Simulation summary

compound & system & method & remark & result \\
\hline
thermal ALD cycle MoO$_2$Br$_2$/purge/O$_2$/purge/H$_2$/purge for Mo growth on Mo(111) & doses: 10 Pa for 2 s then 100 Pa for 10 s then 100 Pa for 10 s, with 5 s purges & a mean-field microkinetic model on RPBE//rev-vdW-DF2 (worse than guessing on published processes) & this model missed its lab check; a real surface may go on oxidising; saturation is unsure, as dense layers rebuild the surface; no growth of Mo, with solid Mo4O11 favoured; that may be false, as this functional puts deposition too far uphill & net growth per cycle (GPC) of Mo at 100 °C 0.00 atoms/nm²; net growth per cycle (GPC) of Mo at 200 °C 0.00 atoms/nm² \\
thermal ALD of MoSi2 on Mo/Si-terminated tetragonal MoSi2(110) from MoO2Br2, then SiHCl3, then H2 & doses: 10 Pa for 2 s then 100 Pa for 10 s then 100 Pa for 10 s, with 5 s purges & a mean-field microkinetic model on RPBE//rev-vdW-DF2 (worse than guessing on published processes) & this model missed its lab check; some by-products' volatility is assumed; no growth of MoSi2, with solid SiO2 favoured; that may be false, as this functional puts deposition too far uphill & net growth per cycle (GPC) of Mo at 100 °C 0.00 atoms/nm²; net growth per cycle (GPC) of Si at 100 °C 0.00 atoms/nm² \\
plasma-free ALD of Mo$_5$Si$_3$ on the Si-terminated (110) face of Mo$_5$Si$_3$ with alternating Mo((CH$_3$)$_3$CN)2(N(CH$_3$)$_2$)2 and Si$_3$H$_8$ pulses, Mo((CH$_3$)$_3$CN)2(N(CH$_3$)$_2$)2 first & doses: 10 Pa for 2 s then 100 Pa for 10 s, with 5 s purges & a mean-field microkinetic model on r2SCAN+rVV10//rev-vdW-DF2 (worse than guessing on published processes) & this model missed its lab check; growth from the precursor alone may be false; the model has no sink for the precursor's carbon, so any that stays limits growth; saturation is unsure, as dense layers rebuild the surface; no growth of Mo5Si3, with solid Si3N4 favoured; that may be false, as this functional puts deposition too far uphill; not yet steady & net growth per cycle (GPC) of Mo at 300 °C 0.0093 atoms/nm²; net growth per cycle (GPC) of Si at 300 °C 0.019 atoms/nm² \\
Mo$_2$N thermal ALD using Mo(C$_6$H$_6$)$_2$ as the first precursor and NH$_3$ as the second, on the Mo/N-terminated β-Mo$_2$N(001) substrate & doses: 10 Pa for 2 s then 100 Pa for 10 s, with 5 s purges & a mean-field microkinetic model on rev-vdW-DF2 (worse than guessing on published processes) & this model missed its lab check; the model lacks some of a nitride's states, so a lack of growth may be false; the model has no sink for the precursor's carbon, so any that stays limits growth; saturation is unsure, as dense layers rebuild the surface; no growth of Mo2N; that may be false, as this functional puts deposition too far uphill; the lack of growth may be false, as a ligand can't leave in the model & net growth per cycle (GPC) of Mo at 100 °C 0.00 atoms/nm²; net growth per cycle (GPC) of N at 100 °C 0.00 atoms/nm² \\